Q: What does r²SCAN give for LaNiRhGaSn (P4/nmm, No. 129)?
A: The ε_2 at 3 eV excluding the intraband (Drude) term is 9.5 and the ε_2 at 5 eV excluding the intraband (Drude) term is 7.2.

Q: What does r²SCAN give for Mg2Pd6Au (P42/mnm)?
A: The ε_2 at 3 eV excluding the intraband (Drude) term is 11 and the ε_2 at 5 eV excluding the intraband (Drude) term is 5.1.

Task: estimate the r²SCAN result for SrPdPt₂Ga₄ (R3̄m, No. 166).
Answer: ε_2 at 0.5 eV excluding the intraband (Drude) term 46, ε_2 at 0.75 eV excluding the intraband (Drude) term 54, ε_2 at 1 eV excluding the intraband (Drude) term 38, ε_2 at 1.25 eV excluding the intraband (Drude) term 24, ε_2 at 1.5 eV excluding the intraband (Drude) term 18 and ε_2 at 2 eV excluding the intraband (Drude) term 12

Task: estimate the r²SCAN result for ThMgZn₄ (P6/mmm, No. 191).
Answer: ε_2 at 0.5 eV excluding the intraband (Drude) term 66, ε_2 at 0.75 eV excluding the intraband (Drude) term 64, ε_2 at 1 eV excluding the intraband (Drude) term 43, ε_2 at 1.25 eV excluding the intraband (Drude) term 27, ε_2 at 1.5 eV excluding the intraband (Drude) term 29 and ε_2 at 2 eV excluding the intraband (Drude) term 23

Task: estimate the r²SCAN result for CaLaNi₆Pd₂B₂ (P6/mmm, No. 191).
Answer: ε_2 at 3 eV excluding the intraband (Drude) term 14 and ε_2 at 5 eV excluding the intraband (Drude) term 6.6

Q: What does r²SCAN give for antiperovskite Ti₃TlC?
A: The ε_2 at 0.5 eV excluding the intraband (Drude) term is 30, the ε_2 at 0.75 eV excluding the intraband (Drude) term is 29, the ε_2 at 1 eV excluding the intraband (Drude) term is 22, the ε_2 at 1.25 eV excluding the intraband (Drude) term is 19, the ε_2 at 1.5 eV excluding the intraband (Drude) term is 16 and the ε_2 at 2 eV excluding the intraband (Drude) term is 19.

Task: estimate the r²SCAN result for Au4Zn5Al (C2/m).
Answer: ε_2 at 0.5 eV excluding the intraband (Drude) term 104, ε_2 at 0.75 eV excluding the intraband (Drude) term 69, ε_2 at 1 eV excluding the intraband (Drude) term 44, ε_2 at 1.25 eV excluding the intraband (Drude) term 33, ε_2 at 1.5 eV excluding the intraband (Drude) term 25 and ε_2 at 2 eV excluding the intraband (Drude) term 17

Q: What does r²SCAN give for MgCu₂Zn₁₀ (Fmmm, No. 69)?
A: The ε_2 at 0.5 eV excluding the intraband (Drude) term is 141, the ε_2 at 0.75 eV excluding the intraband (Drude) term is 94, the ε_2 at 1 eV excluding the intraband (Drude) term is 66, the ε_2 at 1.25 eV excluding the intraband (Drude) term is 47, the ε_2 at 1.5 eV excluding the intraband (Drude) term is 35 and the ε_2 at 2 eV excluding the intraband (Drude) term is 23.

Q: What does r²SCAN give for PdCu₂Zn₃ (P4/mmm, No. 123)?
A: The ε_2 at 3 eV excluding the intraband (Drude) term is 6.5 and the ε_2 at 5 eV excluding the intraband (Drude) term is 5.9.

Q: What does r²SCAN give for Pd₂Au₅In (Pbam, No. 55)?
A: The ε_2 at 0.5 eV excluding the intraband (Drude) term is 143, the ε_2 at 0.75 eV excluding the intraband (Drude) term is 77, the ε_2 at 1 eV excluding the intraband (Drude) term is 45, the ε_2 at 1.25 eV excluding the intraband (Drude) term is 26, the ε_2 at 1.5 eV excluding the intraband (Drude) term is 15 and the ε_2 at 2 eV excluding the intraband (Drude) term is 11.

Task: estimate the r²SCAN result for LaPdCd₂ (Cmcm, No. 63).
Answer: ε_2 at 3 eV excluding the intraband (Drude) term 11 and ε_2 at 5 eV excluding the intraband (Drude) term 6.2

Q: What does r²SCAN give for Ir₂Zn₃Ga (C2/c, No. 15)?
A: The ε_2 at 3 eV excluding the intraband (Drude) term is 8.0 and the ε_2 at 5 eV excluding the intraband (Drude) term is 10.